Relaxed structures from a DFT study of Sb substituting for Si at the coincidence interface of C54 TiSi2(001) with N-terminated TiN(111)

They can include metastable forms and reference structures, such as a clean host or a free molecule. Learned potentials proposed many of the starting structures, and made any amorphous part.

A slab (N76SbSi79Ti97), relaxed in r2SCAN with the first 59 atoms held:
253
Lattice="11.873 4.1324 0 2.3153 12.3972 0 0 0 33.91" pbc="T T F"
Ti 6.746 12.921 12.448
Ti 1.578 0.713 12.522
Ti 6.043 2.951 12.542
Ti 7.681 5.336 12.515
Ti 4.798 5.538 12.549
Ti 12.162 7.48 12.549
Ti 9.275 7.725 12.517
Ti 6.421 7.929 12.505
Ti 3.5 8.15 12.505
Ti 7.993 10.312 12.549
Ti 5.175 10.5 12.481
Ti 3.167 3.127 12.57
Ti 10.599 5.1 12.567
Ti 1.856 5.755 12.616
Ti 10.864 10.109 12.579
Ti 2.295 10.737 12.608
Ti 12.488 12.507 12.615
Ti 9.603 12.75 12.583
Ti 11.27 15.127 12.567
N 4.554 2.164 13.589
N 1.678 2.338 13.645
N 10.671 6.753 13.614
N 7.794 7.007 13.595
N 2.052 7.411 13.627
N 6.182 4.607 13.705
N 6.521 9.55 13.667
N 10.901 11.841 13.749
N 5.36 12.186 13.702
N 9.073 4.479 13.825
N 9.327 9.389 13.814
N 3.772 9.729 13.78
N 8.017 12.063 13.768
N 2.46 12.357 13.805
N 9.78 14.42 13.758
N 12.162 9.112 13.855
N 12.675 14.261 13.866
N 3.288 4.793 14.218
N 4.884 7.175 14.187
Si 6.691 12.444 15.05
Si 4.202 8.616 15.145
Ti 4.228 11.303 15.128
Ti 9.151 11.1 15.164
Ti 4.386 2.995 15.349
Si 9.044 5.598 15.298
Si 4.327 5.831 15.348
Ti 6.818 7.095 15.321
Ti 11.35 15.359 15.311
Si 1.913 1.937 15.376
Si 6.701 4.378 15.406
Ti 11.506 7.205 15.37
Si 9.211 8.439 15.38
Si 6.61 9.917 15.395
Si 11.436 12.152 15.444
Si 13.279 13.705 15.445
Si 9.079 14.273 15.39
Si 11.72 4.642 15.452
Ti 1.909 7.104 15.523
Si 11.635 9.757 15.483
Si 2.072 4.324 15.581
N 0.057 0.026 6.519
N 4.558 2.206 6.512
N 1.672 2.425 6.52
N 9.057 4.37 6.523
N 6.173 4.591 6.523
N 3.288 4.813 6.53
N 10.67 6.77 6.522
N 7.788 6.981 6.512
N 4.9 7.196 6.518
N 2.019 7.417 6.542
N 12.283 9.168 6.538
N 9.408 9.379 6.518
N 6.522 9.592 6.504
N 3.632 9.807 6.517
N 11.026 11.769 6.539
N 8.145 11.99 6.509
N 5.254 12.208 6.5
N 12.634 14.158 6.536
N 9.763 14.379 6.526
Ti 3.053 1.476 7.331
Ti 12.047 5.822 7.349
Ti 9.166 6.039 7.343
Ti 6.284 6.261 7.342
Ti 7.902 8.651 7.332
Ti 5.017 8.867 7.333
Ti 9.516 11.044 7.348
Ti 6.636 11.263 7.318
Ti 3.754 11.476 7.332
Ti 8.251 13.658 7.337
Ti 7.55 3.651 7.351
Ti 4.666 3.869 7.351
Ti 1.787 4.086 7.361
Ti 3.4 6.478 7.363
Ti 10.783 8.431 7.354
Ti 2.137 9.083 7.37
Ti 12.395 10.827 7.383
Ti 11.133 13.433 7.368
Ti 12.748 15.825 7.355
N 1.559 0.751 8.874
N 6.064 2.924 8.876
N 3.172 3.153 8.881
N 10.56 5.099 8.886
N 7.686 5.311 8.88
N 4.786 5.532 8.894
N 1.904 5.752 8.906
N 12.167 7.501 8.886
N 9.288 7.712 8.881
N 6.401 7.917 8.867
N 3.519 8.138 8.885
N 10.9 10.106 8.91
N 8.028 10.32 8.868
N 5.136 10.54 8.857
N 2.256 10.748 8.89
N 12.513 12.495 8.912
N 9.646 12.714 8.892
N 6.759 12.938 8.865
N 11.266 15.103 8.9
Ti 4.561 2.233 10.02
Ti 1.671 2.424 10.042
Ti 9.066 4.372 10.035
Ti 10.676 6.762 10.037
Ti 7.778 6.968 10.024
Ti 4.897 7.191 10.023
Ti 9.405 9.376 10.03
Ti 6.517 9.589 10.017
Ti 3.638 9.8 10.036
Ti 8.146 11.988 10.008
Ti 5.249 12.2 9.986
Ti 9.763 14.391 10.037
Ti 6.174 4.595 10.07
Ti 3.294 4.816 10.069
Ti 2.022 7.401 10.095
Ti 12.289 9.165 10.065
Ti 11.026 11.773 10.091
Ti 2.378 12.409 10.06
Ti 12.65 14.152 10.068
N 6.644 11.252 11.228
N 3.058 1.486 11.259
N 7.57 3.651 11.299
N 4.665 3.881 11.309
N 1.793 4.09 11.321
N 12.067 5.813 11.29
N 9.186 6.041 11.294
N 6.272 6.252 11.291
N 3.397 6.466 11.327
N 10.784 8.451 11.298
N 7.893 8.651 11.267
N 5.026 8.847 11.256
N 2.135 9.08 11.327
N 9.499 11.059 11.322
N 3.772 11.46 11.295
N 11.129 13.45 11.332
N 8.259 13.67 11.264
N 12.772 15.82 11.328
N 12.388 10.829 11.353
Ti 3.097 9.146 17.378
Ti 7.9 9.154 17.428
Si 7.864 11.902 17.403
Ti 5.545 13.337 17.393
Ti 10.286 5.033 17.465
Ti 5.528 5.079 17.51
Si 3.236 6.422 17.532
Si 5.5 7.815 17.501
Si 10.284 10.53 17.512
Si 5.514 10.644 17.459
Si 3.058 11.852 17.453
Ti 10.245 13.296 17.455
Si 12.651 14.772 17.523
Si 0.861 2.346 17.595
Si 5.585 2.342 17.589
Si 3.191 3.647 17.578
Si 7.853 3.643 17.565
Si 7.985 6.45 17.561
Si 10.255 7.729 17.563
Ti 12.715 9.172 17.663
Si 12.585 11.851 17.694
Ti 0.794 0.864 19.622
Ti 3.183 5.048 19.647
Si 3.176 7.777 19.625
Si 7.875 7.787 19.635
Ti 5.534 9.218 19.633
Ti 10.322 9.163 19.635
Si 3.197 10.556 19.594
Si 7.96 10.563 19.551
Si 5.47 11.925 19.566
Si 10.265 11.893 19.641
Ti 7.858 13.282 19.64
Si 3.21 2.288 19.706
Si 0.828 3.571 19.739
Si 5.457 3.638 19.713
Si 10.194 3.668 19.666
Ti 7.885 5.055 19.72
Si 10.333 6.417 19.659
Si 5.54 6.517 19.682
Ti 12.624 13.352 19.673
Si 10.244 14.713 19.688
Si 12.754 10.596 19.776
Si 2.151 8.667 21.635
Si 11.409 5.506 21.74
Si 11.536 8.579 21.712
Si 9.109 9.823 21.736
Ti 6.781 11.224 21.674
Si 4.302 12.542 21.689
Si 4.378 4.629 21.849
Si 1.998 5.421 21.826
Si 6.644 5.841 21.833
Ti 9.094 7.092 21.79
Si 6.802 8.583 21.791
Si 4.356 9.978 21.827
Si 9.088 12.588 21.767
Si 6.519 13.759 21.786
Si 11.403 13.993 21.85
Ti 13.788 15.345 21.767
Ti 6.679 3.01 21.903
Si 9.092 4.391 21.87
Ti 11.487 11.235 21.883
Ti 1.951 2.837 22.004
Ti 4.324 7.235 21.98
Si 1.806 7.168 23.422
Si 4.387 2.933 23.466
Si 11.211 7.043 23.524
Si 6.781 4.701 23.897
Si 9.133 8.551 23.875
Si 11.743 9.684 23.944
Si 1.945 9.779 23.88
Si 7.081 9.979 23.907
Ti 9.417 11.154 23.902
Si 9.18 13.729 23.852
Si 11.457 3.988 24.05
Si 8.998 5.716 24.017
Ti 6.779 7.311 24.021
Si 4.861 9.116 24.039
Ti 5.062 11.942 23.985
Ti 11.298 15.377 24.033
Si 11.568 12.769 24.086
Ti 2.907 4.949 24.208
Sb 1.742 2.521 24.953
Ti 3.209 7.689 25.39
Si 7.429 12.837 25.417
Ti 5.905 3.054 25.484
Si 5.078 5.642 25.482
Si 3.583 10.129 25.73
Ti 10.956 8.184 25.809
Si 3.199 12.398 26.049
Ti 10.299 4.916 26.116
Si 8.238 8.251 26.09
Ti 10.091 13.074 26.126
Ti 7.598 5.576 26.157
Ti 12.868 14.409 26.158
Si 8.367 10.785 26.349
Si 10.733 10.574 26.353
Si 12.611 11.976 26.424
Si 8.334 3.182 26.634
Si 9.511 6.886 27.445

A slab (N76SbSi79Ti97), relaxed in r2SCAN with the first 59 atoms held:
253
Lattice="11.873 4.1324 0 2.3153 12.3972 0 0 0 33.91" pbc="T T F"
Ti 6.746 12.921 12.448
Ti 1.578 0.713 12.522
Ti 6.043 2.951 12.542
Ti 7.681 5.336 12.515
Ti 4.798 5.538 12.549
Ti 12.162 7.48 12.549
Ti 9.275 7.725 12.517
Ti 6.421 7.929 12.505
Ti 3.5 8.15 12.505
Ti 7.993 10.312 12.549
Ti 5.175 10.5 12.481
Ti 3.167 3.127 12.57
Ti 10.599 5.1 12.567
Ti 1.856 5.755 12.616
Ti 10.864 10.109 12.579
Ti 2.295 10.737 12.608
Ti 12.488 12.507 12.615
Ti 9.603 12.75 12.583
Ti 11.27 15.127 12.567
N 4.554 2.164 13.589
N 1.678 2.338 13.645
N 10.671 6.753 13.614
N 7.794 7.007 13.595
N 2.052 7.411 13.627
N 6.182 4.607 13.705
N 6.521 9.55 13.667
N 10.901 11.841 13.749
N 5.36 12.186 13.702
N 9.073 4.479 13.825
N 9.327 9.389 13.814
N 3.772 9.729 13.78
N 8.017 12.063 13.768
N 2.46 12.357 13.805
N 9.78 14.42 13.758
N 12.162 9.112 13.855
N 12.675 14.261 13.866
N 3.288 4.793 14.218
N 4.884 7.175 14.187
Si 6.691 12.444 15.05
Si 4.202 8.616 15.145
Ti 4.228 11.303 15.128
Ti 9.151 11.1 15.164
Ti 4.386 2.995 15.349
Si 9.044 5.598 15.298
Si 4.327 5.831 15.348
Ti 6.818 7.095 15.321
Ti 11.35 15.359 15.311
Si 1.913 1.937 15.376
Si 6.701 4.378 15.406
Ti 11.506 7.205 15.37
Si 9.211 8.439 15.38
Si 6.61 9.917 15.395
Si 11.436 12.152 15.444
Si 13.279 13.705 15.445
Si 9.079 14.273 15.39
Si 11.72 4.642 15.452
Ti 1.909 7.104 15.523
Si 11.635 9.757 15.483
Si 2.072 4.324 15.581
N 0.057 0.026 6.519
N 4.558 2.206 6.512
N 1.672 2.425 6.52
N 9.057 4.37 6.523
N 6.173 4.59 6.523
N 3.288 4.813 6.53
N 10.67 6.77 6.522
N 7.788 6.981 6.512
N 4.9 7.196 6.518
N 2.019 7.417 6.543
N 12.283 9.168 6.538
N 9.408 9.379 6.518
N 6.522 9.592 6.503
N 3.632 9.807 6.517
N 11.026 11.769 6.539
N 8.145 11.99 6.509
N 5.254 12.208 6.5
N 12.634 14.158 6.536
N 9.763 14.379 6.526
Ti 3.053 1.476 7.331
Ti 12.047 5.822 7.35
Ti 9.166 6.039 7.343
Ti 6.284 6.261 7.342
Ti 7.902 8.651 7.332
Ti 5.017 8.867 7.333
Ti 9.516 11.044 7.348
Ti 6.636 11.263 7.318
Ti 3.754 11.476 7.332
Ti 8.251 13.658 7.337
Ti 7.55 3.651 7.351
Ti 4.666 3.869 7.351
Ti 1.787 4.086 7.361
Ti 3.4 6.478 7.363
Ti 10.783 8.431 7.354
Ti 2.137 9.083 7.37
Ti 12.395 10.827 7.383
Ti 11.133 13.433 7.368
Ti 12.748 15.825 7.355
N 1.559 0.751 8.874
N 6.064 2.924 8.876
N 3.172 3.153 8.881
N 10.56 5.099 8.886
N 7.686 5.311 8.88
N 4.786 5.532 8.894
N 1.904 5.752 8.906
N 12.167 7.501 8.886
N 9.288 7.712 8.881
N 6.401 7.917 8.867
N 3.519 8.138 8.885
N 10.9 10.107 8.91
N 8.028 10.32 8.868
N 5.136 10.54 8.857
N 2.256 10.748 8.89
N 12.513 12.495 8.912
N 9.646 12.714 8.892
N 6.759 12.938 8.865
N 11.266 15.103 8.901
Ti 4.561 2.233 10.02
Ti 1.671 2.424 10.043
Ti 9.066 4.372 10.035
Ti 10.676 6.762 10.037
Ti 7.778 6.968 10.023
Ti 4.897 7.191 10.023
Ti 9.405 9.376 10.03
Ti 6.517 9.589 10.017
Ti 3.638 9.8 10.036
Ti 8.146 11.988 10.008
Ti 5.249 12.2 9.986
Ti 9.763 14.391 10.037
Ti 6.174 4.596 10.07
Ti 3.294 4.816 10.069
Ti 2.022 7.402 10.095
Ti 12.289 9.165 10.065
Ti 11.026 11.773 10.091
Ti 2.378 12.409 10.06
Ti 12.65 14.152 10.068
N 6.644 11.252 11.228
N 3.058 1.486 11.259
N 7.57 3.651 11.299
N 4.665 3.881 11.309
N 1.793 4.09 11.321
N 12.067 5.813 11.29
N 9.186 6.041 11.294
N 6.272 6.252 11.291
N 3.397 6.466 11.327
N 10.784 8.451 11.298
N 7.893 8.651 11.267
N 5.026 8.847 11.256
N 2.135 9.081 11.327
N 9.499 11.059 11.323
N 3.772 11.46 11.295
N 11.129 13.45 11.332
N 8.259 13.67 11.264
N 12.772 15.82 11.328
N 12.388 10.828 11.353
Ti 3.096 9.143 17.376
Ti 7.9 9.152 17.429
Si 3.058 11.846 17.446
Si 7.864 11.902 17.402
Ti 5.545 13.336 17.39
Ti 10.286 5.034 17.464
Ti 5.527 5.079 17.511
Si 3.236 6.418 17.537
Si 5.498 7.813 17.505
Si 10.285 10.531 17.512
Si 5.514 10.642 17.46
Ti 10.244 13.3 17.454
Si 12.648 14.771 17.522
Si 5.586 2.347 17.592
Si 0.86 2.351 17.587
Si 7.852 3.647 17.566
Si 3.19 3.651 17.582
Si 7.986 6.449 17.566
Si 10.255 7.729 17.562
Ti 12.716 9.177 17.66
Si 12.586 11.852 17.695
Si 7.961 10.563 19.544
Ti 0.797 0.862 19.601
Si 3.19 7.777 19.624
Si 7.881 7.784 19.642
Ti 5.541 9.217 19.636
Ti 10.324 9.166 19.635
Si 3.191 10.553 19.589
Si 5.465 11.924 19.565
Si 10.264 11.899 19.642
Ti 7.847 13.283 19.64
Si 3.212 2.284 19.71
Si 0.83 3.57 19.723
Si 5.447 3.639 19.721
Si 10.196 3.668 19.665
Ti 3.188 5.047 19.663
Ti 7.886 5.057 19.729
Si 10.341 6.416 19.66
Si 5.541 6.514 19.691
Ti 12.617 13.357 19.672
Si 10.229 14.72 19.687
Si 12.761 10.597 19.775
Si 2.121 8.625 21.627
Si 11.399 5.463 21.713
Si 11.57 8.61 21.696
Si 9.113 9.833 21.736
Ti 6.792 11.22 21.668
Si 4.273 12.53 21.681
Si 2.024 5.428 21.841
Si 6.639 5.853 21.839
Ti 9.118 7.101 21.798
Si 6.813 8.583 21.8
Si 4.348 9.977 21.808
Si 9.083 12.617 21.754
Si 6.517 13.741 21.807
Ti 13.775 15.315 21.769
Ti 6.662 3.031 21.904
Si 9.096 4.4 21.885
Si 4.365 4.587 21.907
Ti 11.497 11.248 21.88
Si 11.384 14.018 21.857
Ti 1.947 2.841 21.982
Ti 4.335 7.231 21.991
Si 1.844 7.143 23.453
Si 11.332 7.063 23.461
Si 4.276 2.845 23.569
Si 9.18 13.777 23.836
Si 6.811 4.73 23.891
Si 9.188 8.56 23.885
Si 2.015 9.647 23.87
Si 7.125 9.992 23.942
Ti 9.396 11.212 23.874
Ti 6.811 7.332 24.038
Si 11.703 9.739 23.952
Ti 5.225 12.104 23.953
Si 11.504 12.824 24.031
Ti 11.265 15.428 24.047
Si 9.059 5.725 24.051
Si 4.876 9.242 24.069
Si 13.876 16.188 24.154
Ti 2.873 4.921 24.259
Si 1.634 2.687 24.627
Ti 3.305 7.806 25.392
Si 7.461 12.869 25.415
Ti 5.94 3.085 25.487
Si 5.104 5.675 25.464
Si 3.52 10.472 25.672
Si 1.126 0.594 25.817
Ti 11.11 8.112 25.787
Si 8.335 8.205 26.093
Ti 10.063 13.009 26.106
Ti 12.817 14.207 26.097
Ti 10.375 4.794 26.173
Ti 7.635 5.527 26.167
Si 10.681 10.517 26.232
Si 8.315 10.753 26.313
Si 8.37 3.121 26.657
Sb 12.847 11.715 27.125
Si 9.616 6.801 27.393
